amorphous ternary oxide containing gallium and zinc in a mole ratio of 1 to 5, O atom (bonded to 4 Zn; 2.84 Å from the defect) at interstitial H (charge +1; as a hydroxyl; nearest metals Zn at 2.3 Å, Zn at 2.4 Å, Zn at 2.5 Å, Zn at 2.7 Å and Zn at 3.0 Å)
functional: LAK on r²SCAN geometries
remark: such values missed their lab check; a learned potential made the glass
¹⁷O QCC (C_Q): -2.34 MHz